Computed values

| formula | case | functional | remark | result |
|---|---|---|---|---|
| otherwise clean Si(001)-2×1, with its top layer of Ge | reaction BH2* → BH* + H* (decomposition of an adsorbed fragment; the group's H moves to a surface Ge atom that is three or more bonds from its site, and its B atom bonds to a surface Ge atom that is bonded to its site) at the two atoms of one dimer (Ge-BH2 and Ge-H), 2.36 nm² cell | transition-state theory on r2SCAN+rVV10 | this method missed its lab check on barriers; the surface rearranged as it relaxed | log10 of the rate constant of crossing the barrier in s⁻¹ (400 °C) 1.1; log10 of the rate constant of crossing the barrier in s⁻¹ (600 °C) 3.9; log10 of the rate constant of crossing the barrier in s⁻¹ (800 °C) 5.6; log10 of the rate constant of crossing the barrier in s⁻¹ (1000 °C) 6.8 |
| (111) surface of silicon with one Cl atop every top-layer Si atom | etch step (*Si)SiCl3 + *Si-Cl → *Si-*Si + SiCl4(g), where the two that stay were already bonded before the step (SiCl4 leaving, with a neighbour's Cl; once the site has reacted with 2 HCl), 1.15 nm² surface cell | transition-state theory on HSE06-D3(BJ)//r2SCAN+rVV10 | r2SCAN+rVV10 missed its lab check on barriers; includes the strain of a crowded layer | log10 of the rate constant of crossing the barrier in s⁻¹ (25 °C) 6.3; log10 of the rate constant of crossing the barrier in s⁻¹ (250 °C) 9.5; log10 of the rate constant of crossing the barrier in s⁻¹ (600 °C) 11.2 |
| amorphous SiO2 surface with an OH density of 4.1 nm⁻² | reaction O-H* + SiHCl3 → O-SiHCl2* + HCl (first ligand exchange), 1.45 nm² surface cell | transition-state theory on HSE06-D3(BJ)//r2SCAN+rVV10 | r2SCAN+rVV10 missed its lab check on barriers; one patch of a glass that a learned potential made | log10 of the rate constant of crossing the barrier in s⁻¹ (from the adsorbed state, 300 °C) 2.2; log10 of the rate constant of crossing the barrier in s⁻¹ (from the adsorbed state, 400 °C) 3.6 |
| clean silicon (001) 2×1 surface with one arsenic atom in the nearest like top-layer site not bonded to the site | reaction SiH4(g) → SiH3* + H* (dissociative adsorption) at the two atoms of one dimer (bare Si and bare Si), 2.36 nm² surface cell | transition-state theory on rev-vdW-DF2//r2SCAN+rVV10 | r2SCAN+rVV10 missed its lab check on barriers | log10 of the rate constant of crossing the barrier in s⁻¹ (from the adsorbed state, 800 °C) 10.4; log10 of the rate constant of crossing the barrier in s⁻¹ (from the adsorbed state, 1000 °C) 10.7 |
| (2×1) Ge(100) with one hydrogen atom chemisorbed on each atom of the surface dimers | etch step (*Ge)2(*GeH)GeF + HF(g) + H2O(g) → (*Ge)2GeF2 + *GeH2 + H2O(g) (HF breaking the Ge-Ge dimer bond, with H2O as the proton's relay), 1.28 nm² surface cell | transition-state theory on r2SCAN+rVV10 | this method missed its lab check on barriers | log10 of the rate constant of crossing the barrier in s⁻¹ (from the adsorbed state, 25 °C) -8.1; log10 of the rate constant of crossing the barrier in s⁻¹ (from the adsorbed state, 250 °C) 0.2; log10 of the rate constant of crossing the barrier in s⁻¹ (from the adsorbed state, 600 °C) 4.7 |
| β-Si3N4(0001) with 6.0 NH2 and 6.0 NH per nm² | reaction Hf-N-H* + AlMe3 → Hf-N-AlMe2* + CH4 (next cycle's ligand exchange; following N-H* + HfCl4 → N-HfCl3* + HCl and then N-HfCl3* + NH3 → N-HfCl2(NH2)* + HCl and then N-HfCl2(NH2)* + NH3 → N-HfCl(NH2)2* + HCl and then N-HfCl(NH2)2* + NH3 → N-Hf(NH2)3* + HCl; the grafted Hf is bonded to one N and two NH2 of the surface), 1.50 nm² cell | transition-state theory on HSE06-D3(BJ)//r2SCAN+rVV10 | r2SCAN+rVV10 missed its lab check on barriers | log10 of the rate constant of crossing the barrier in s⁻¹ (from the adsorbed state, 100 °C) -4.2; log10 of the rate constant of crossing the barrier in s⁻¹ (from the adsorbed state, 200 °C) -0.7; log10 of the rate constant of crossing the barrier in s⁻¹ (from the adsorbed state, 300 °C) 1.6; log10 of the rate constant of crossing the barrier in s⁻¹ (from the adsorbed state, 400 °C) 3.2 |
| Rh(111) with 4.0 F per nm² on its terrace | etch step *RhF2 + *F → RhF3(g) (the Rh is an adatom, and takes F from the terrace), 0.99 nm² cell | transition-state theory on RPBE//r2SCAN+rVV10 | not checked against measurements; its electronic state is in doubt; r2SCAN+rVV10's magnetism here may be an artefact; the products lie above the transition state | log10 of the rate constant of crossing the barrier in s⁻¹ (25 °C) 6.0; log10 of the rate constant of crossing the barrier in s⁻¹ (250 °C) 9.0; log10 of the rate constant of crossing the barrier in s⁻¹ (600 °C) 10.6 |
| clean Si(001)-2×1, strained by +3.0% in its plane | reaction Al (second layer) + Si (top layer) → Al (top layer) + Si (second layer) (direct exchange between the top two layers; the two bonded atoms swap places directly, with no adatom or vacancy to help), 2.51 nm² cell | transition-state theory on HSE06-D3(BJ)//r2SCAN+rVV10 | not checked against measurements; a bare dimer is flat rather than buckled in some state; its electronic state is in doubt; on this stretched face a flat dimer may be lower | log10 of the rate constant of crossing the barrier in s⁻¹ (from an intermediate, 400 °C) -0.4; log10 of the rate constant of crossing the barrier in s⁻¹ (from an intermediate, 600 °C) 2.8; log10 of the rate constant of crossing the barrier in s⁻¹ (from an intermediate, 800 °C) 4.8; log10 of the rate constant of crossing the barrier in s⁻¹ (from an intermediate, 1000 °C) 6.2 |
| (110) surface of molybdenum carrying 0.9 O per nm² on the terrace | etch step *MoO2 + *O → MoO3(g) (the Mo is an adatom, and takes O from the terrace), 1.12 nm² surface cell | transition-state theory on r2SCAN+rVV10 | not checked against measurements; the products lie above the transition state | log10 of the rate constant of crossing the barrier in s⁻¹ (25 °C) -4.8; log10 of the rate constant of crossing the barrier in s⁻¹ (250 °C) 3.0; log10 of the rate constant of crossing the barrier in s⁻¹ (600 °C) 7.1 |